2H-MoS2, H_i-Cl_S complex, 2H polytype, at the measured lattice, charge 0
functional: r2SCAN
remark: such values missed their lab check, which had only other elements
initial-state Mo 3d core-level binding-energy shift relative to the perfect crystal (single atom 2.5 Å from the defect center, lower value of the 2 inequivalent sites at that distance): -0.70 eV
initial-state Mo 3d core-level binding energy shift relative to the pristine crystal, averaged over 2 atoms at 2.5 Å from the defect center (higher value of 2 inequivalent site types at that distance): 0.19 eV
initial-state S 2p core-level binding-energy shift relative to the perfect crystal, averaged over 3 atoms 3.0 Å from the defect center: -0.03 eV
initial-state S 2p core-level binding-energy shift relative to the perfect crystal, averaged over 2 atoms 3.2 Å from the defect center: 0.03 eV
initial-state S 2p core-level binding-energy shift relative to the perfect crystal, averaged over 2 atoms 3.5 Å from the defect center: 0.08 eV
initial-state S 2p core-level binding-energy shift relative to the perfect crystal, averaged over 2 atoms 3.6 Å from the defect center: 0.01 eV